Computed values

With revPBE+D3(BJ), we obtain for AlN [F-43m] (remark: doubtful: it includes the strain energy of another functional's geometry) a formation energy per atom of -1.49 eV atom⁻¹. When AlN (hexagonal, P63mc) is measured, the formation enthalpy is -318.6 kJ/mol.
Calculations on LiAgSe [P4/nmm, #129] with DFT-PBEsol yield a formation energy per atom of -0.56 eV atom⁻¹.
Calculations on Pb3HfSn2O9 [Cmmm, #65] with DFT-PBEsol yield a formation energy per atom of -1.81 eV atom⁻¹.
Calculations on La3Ir2 [R-3, #148] with SCAN (remark: doubtful: it includes the strain energy of another functional's geometry) yield a formation energy per atom of -0.78 eV atom⁻¹.